Calculated properties

We ran HISS on the V_O decorated with 2 H near the interface between SiO2 and the (11-20) face of 4H-SiC (0.6 Å into the a-SiO2 from interface 1) (remark: one site in one model; one charge is only metastable; the passivant doesn't stay bonded at the defect; a nearby site is lower; a lower state of another sort isn't counted; the defect moves or rebonds away from this site; the same calculation in HSE06 missed its lab check) and found that its transition level above valence band of 4H-SiC (+2/+1) is -0.31 eV.